| crystal | system | theory | remark | O 1s BE shift (initial state only) vs. mean O BE of the defect-free film [eV] | initial-state ΔBE(O 1s) vs. the same atom without the defect [eV] |
|---|---|---|---|---|---|
| amorphous InGaZnO4 of low density (5.24 g/cm³) | O atom (bonded to 2 Ga and 1 Zn; 2.91 Å from the defect) at an O vacancy (charge 0; the missing O was bonded to 2 Ga and 1 Zn; nearest metals Ga at 1.5 Å, Ga at 1.6 Å, Zn at 1.9 Å, Zn at 3.1 Å and Ga at 3.7 Å) | DFT (r2SCAN) | not checked against measurements; a learned potential made the glass; with the core hole its sign may differ | 0.13 | -0.22 |